With B2GP-PLYP-D3(BJ)//ωB97X-D3(BJ), we obtain for the gas-phase dissociation Mo(CO)5(PMe3) → Mo(CO)5 + PMe3 (remark: not checked against measurements) a D_0 of 2.26 eV. Calculations on the removal of N2 from gaseous Mo(CO)(N2) to leave Mo(CO) with B2GP-PLYP-D3(BJ)//ωB97X-D3(BJ) (remark: not checked against measurements; a ground state's spin is unsure) yield a D_0 of 0.84 eV. Calculations on the removal of NCO from gaseous MoCl5(NCO) to leave MoCl5 with B2GP-PLYP-D3(BJ)//ωB97X-D3(BJ) (remark: not checked against measurements) yield a D_0 of 2.12 eV. Calculations on the reaction AlH(CF3)(g) → Al(CF3)(g) + H(g) with PBE0-D3(BJ)//ωB97X-D3(BJ) (remark: not checked against measurements) yield a D_0 of 1.92 eV. With PBE0-D3(BJ)//ωB97X-D3(BJ), we obtain for the gas-phase dissociation Mo(NtBu)2Br → Mo(NtBu)2 + Br (remark: not checked against measurements; a ground state's spin is unsure) a D_0 of 4.17 eV. Calculations on the gas-phase dissociation SiHEt → SiEt + H with CCSD(T)//ωB97X-D3(BJ) (remark: not checked against measurements) yield a D_0 of 3.19 eV. With r2SCAN-D4//ωB97X-D3(BJ), we obtain for the gas-phase dissociation GeF4(NHMe2) → GeF4 + HNMe2 (remark: not checked against measurements) a D_0 of 1.05 eV. Calculations on the gas-phase dissociation RhCp(cod) → RhCp + cod (cod: 1,5-cyclooctadiene) with r2SCAN-D4//ωB97X-D3(BJ) (remark: not checked against measurements) yield a D_0 of 3.92 eV. Calculations on the removal of NH2 from gaseous RhCl2(NH2) to leave RhCl2 with r2SCAN-D4//ωB97X-D3(BJ) (remark: not checked against measurements; a ground state's spin is unsure) yield a D_0 of 2.31 eV. Calculations on the gas-phase dissociation EtOH → OEt + H (parent molecule: ethanol) with B2GP-PLYP-D3(BJ)//ωB97X-D3(BJ) (remark: not checked against measurements; a structure keeps a stray imaginary mode) yield a D_0 of 4.31 eV. With B2GP-PLYP-D3(BJ)//ωB97X-D3(BJ), we obtain for the gas-phase dissociation SiHClBr → SiHCl + Br (remark: not checked against measurements) a D_0 of 2.69 eV. Calculations on the gas-phase dissociation Co(CO)2(NO)(NCMe) → Co(CO)2(NCMe) + NO (NCMe: acetonitrile) with ωB97M-V//ωB97X-D3(BJ) (remark: not checked against measurements; spin-contaminated) yield a D_0 of 1.68 eV. Calculations on the loss of one Ta atom from Ta(SH) to give SH in the gas phase with CCSD(T)//ωB97X-D3(BJ) (remark: not checked against measurements; a ground state's spin is unsure; an atom's spin-orbit lowering may be too small) yield a D_0 of 3.23 eV. Calculations on the gas-phase dissociation TiCl3(NC4H8) → TiCl3 + NC4H8 (ligand: pyrrolidino) with PBE0-D3(BJ)//ωB97X-D3(BJ) (remark: not checked against measurements) yield a D_0 of 2.99 eV. With r2SCAN-D4//ωB97X-D3(BJ), we obtain for the gas-phase dissociation InCpMe2 → InMe2 + Cp (remark: not checked against measurements) a D_0 of 2.43 eV. Calculations on the gas-phase dissociation Ge(OH)(dmamp) → Ge(dmamp) + OH (dmamp: 1-dimethylamino-2-methyl-2-propoxo) with r2SCAN-D4//ωB97X-D3(BJ) (remark: not checked against measurements) yield a D_0 of 4.32 eV.